Simulation summary

According to PBEsol, orthorhombic AlIn2N2P(010) surface (space group Imm2) (film 7.5 angstroms in thickness) has a surface formation energy of 0.50 J/m2. At the PBEsol level, tetragonal Co2Si2Y(100) surface (space group I4/mmm) (film 7.7 angstroms in thickness) shows a surface formation energy of 2.38 J/m2. According to PBEsol, the (101) surface of Cd2GeSe4 (space group I-42m) (10.5 Å film) has a surface formation energy of 0.28 J/m2. At the AM05 level, the (001) surface of Na3NbSe4 (space group I-43m) (18.4 Å film) (remark: doubtful: it includes the strain energy of another functional's geometry) shows a surface formation energy of 0.19 J/m2. At the r²SCAN+SOC level, tetragonal La2Sr(110) surface (space group I4/mmm) (film 7.9 angstroms in thickness) shows a surface formation energy of 0.58 J/m2. According to MACE-MPA-0 (machine-learned potential), tetragonal Al3Fe2Ir(110) surface (space group P4/mmm) (film 6.2 angstroms in thickness) has a surface formation energy of 1.85 J/m2. According to EAM (force field), the (100) surface of TiNi4Cu3 (space group I4/mmm) (3.6 Å film) has a surface formation energy of 1.70 J/m2. According to PBEsol, the (11-20) surface of Eu2O2S (space group P-3m1) (7.7 Å film) has a surface formation energy of 1.03 J/m2. According to PET-MAD-S 1.6 (machine-learned potential), L12 Ir3Nb(311) surface (film 3.5 angstroms in thickness) has a surface formation energy of 3.27 J/m2. According to HSE06, orthorhombic Al2As3B(010) surface (space group Imm2) (film 17.1 angstroms in thickness) has a surface formation energy of 1.04 J/m2. At the r²SCAN+SOC level, the (001) surface of BaCa2Sn (space group Cmcm) (18.0 Å film) shows a surface formation energy of 0.62 J/m2. According to PBEsol, monoclinic AlBN2(010) surface (space group Pc) (film 16.9 angstroms in thickness) has a surface formation energy of 2.37 J/m2. At the GAM level, the (110) surface of ScZrNi2 (space group Fm-3m) (11.1 Å film) shows a surface formation energy of 1.68 J/m2. According to LDA, tetragonal Mo2Nb(001) surface (space group I4/mmm) (film 4.8 angstroms in thickness) (remark: doubtful: it includes the strain energy of another functional's geometry) has a surface formation energy of 3.96 J/m2. At the GAM level, half-Heusler AsHfRh(110) surface (space group F-43m) (film 6.4 angstroms in thickness) shows a surface formation energy of 1.43 J/m2. At the r²SCAN level, tetragonal FePt5Zn4(110) surface (space group P4/mmm) (film 7.9 angstroms in thickness) shows a surface formation energy of 1.89 J/m2. At the HISS level, monoclinic LaSb2(010) surface (space group P2_1/c) (film 14.5 angstroms in thickness) (remark: doubtful: it includes the strain energy of another functional's geometry) shows a surface formation energy of 0.73 J/m2. According to HSE06, tetragonal O5Sc4(001) surface (space group I4/m) (film 6.5 angstroms in thickness) (remark: doubtful: it includes the strain energy of another functional's geometry) has a surface formation energy of 0.93 J/m2. At the PBEsol level, orthorhombic Ge2PtRh(010) surface (space group Pmn2_1) (film 16.6 angstroms in thickness) shows a surface formation energy of 2.12 J/m2. According to r²SCAN, rhombohedral O6Pb2RuTa(11-20) surface (space group R-3) (film 8.5 angstroms in thickness) has a surface formation energy of 1.19 J/m2. According to MACE-MPA-0 (machine-learned potential), monoclinic FeMn2(100) surface (space group C2/m) (film 13.0 angstroms in thickness) has a surface formation energy of 2.72 J/m2. According to PET-OMat-S (machine-learned potential), tetragonal LaNi4Si2(101) surface (space group I4/mcm) (film 10.3 angstroms in thickness) has a surface formation energy of 1.39 J/m2. According to r²SCAN, tetragonal Ru2SiW(110) surface (space group P4/mmm) (film 4.0 angstroms in thickness) has a surface formation energy of 2.77 J/m2. According to HISS, monoclinic Al3Cu7(100) surface (space group C2/m) (film 19.2 angstroms in thickness) (remark: doubtful: it includes the strain energy of another functional's geometry) has a surface formation energy of 1.74 J/m2.